α-AlF3(01-12) with one added AlF3 unit, added Al atom (originally bonded to 5 F) carrying 2 CH3 (the surface has 2 F fewer), 1.92 nm² cell / r2SCAN+rVV10 / Bader net atomic charge (NAC) of Al 2.46 e / sum of the Bader charges of the ligands -1.51 e / displacement of the Al atom away from the surface 0.71 Å / bond length from the Al atom to its nearest bonded surface atom 1.81 Å / number of bonds anchoring the aluminum atom to the surface that remain 2